vacancy-compensated Mg-doped wurtzite Al0.75Sc0.25N (Mg on 12.5% of cation sites, vacancies on 4.17% of N sites), stress-free, one quasi-random Al30Sc12Mg6N46 cell
functional: LDA
static dielectric constant in the c-plane, strain-clamped: 9.81
static dielectric tensor component ε_33 at fixed strain: 14.34

H at the Σ13 (431)[-111] symmetric tilt grain boundary in fcc Cu, interstitial, 3.07 solute atoms per nm²
functional: r²SCAN
remark: the solute changed the boundary's structure
d_min(H-Cu): 1.72 Å
net Bader charge of the H solute atom: -0.26 e
extra boundary-normal displacement of the grains compared with the clean boundary (positive = expansion): 0.10 Å

a-Ga2O3, Ga atom (neighbours O at 1.81, 1.83, 1.86 and 1.91 Å; nearest metal Ga at 3.02 Å; 2.25 Å from the defect) at an O vacancy (charge +1; the missing O was bonded to 3 Ga; nearest metals Ga at 1.9 Å, Ga at 2.3 Å, Ga at 2.5 Å, Ga at 2.7 Å and Ga at 2.9 Å)
functional: r²SCAN
remark: not checked against measurements; a learned potential made the glass; the structure isn't a minimum in HSE06; this method's Ga and In couplings were 30 to 70% too small in two measured radicals; the isotropic part lacks core polarization; this form is never the stable one in HSE06
a_iso for ⁶⁹Ga: 54.9 MHz
principal hyperfine parameter A_ii(⁶⁹Ga), smallest by absolute value: 52.4 MHz
gallium-69 principal hyperfine parameter A of intermediate magnitude: 52.6 MHz
principal ⁶⁹Ga HFCC (largest in magnitude): 59.6 MHz

gaseous RhCp(C2H4)(CO), name: carbonyl(cyclopentadienyl)(ethylene)rhodium
functional: binary-encounter-Bethe (BEB) theory on Hartree-Fock orbitals with an ωB97M-V threshold
remark: not checked against measurements; Hartree-Fock's electronic state may differ from DFT's
peak electron-impact total ionization cross section (TICS): 23.4 Å²
electron energy at the peak of the ionisation cross section: 79 eV

transition state for the gas-phase ligand-exchange reaction RhCl(CO)2 + Si2H6 → RhH(CO)2 + SiH3SiH2Cl, singlet path, step 2 of 2
functional: ωB97X-D3(BJ)
r(Rh–Cl) of the scissile bond: 2.36 Å
Mayer bond order of the Rh–Cl bond broken in the reaction: 0.49
r(Si–H) of the scissile bond: 2.51 Å
Mayer bond order of the Si–H bond broken in the reaction: 0.07
separation of the rhodium and hydrogen atoms between which the reaction forms a bond: 1.59 Å
Mayer bond order of the Rh–H bond formed in the reaction: 0.80

Si, substitutional Pd (Pd_{Si}), net spin 0 μB at charge +2 and 1 μB at charge +1
functional: HSE06
remark: such values missed their lab check
emission linewidth at 0 K for electron capture by the +2 charge state: 0.11 eV

gas-phase dissociative ionization e⁻ + Ga(vinyl)2 → Ga(vinyl) + C2H3⁺ + 2 e⁻
functional: r2SCAN-D4//ωB97X-D3(BJ)
remark: not checked against measurements
thermochemical reaction threshold ΔE(0 K): 10.51 eV

the gas-phase reaction [B(SMe)3]2 → 2 B(SMe)3
functional: r2SCAN-D4//PBE0-D3(BJ)
remark: not checked against measurements; the dimer is a loose pair
dissociation enthalpy at 298 K: 29.3 kJ/mol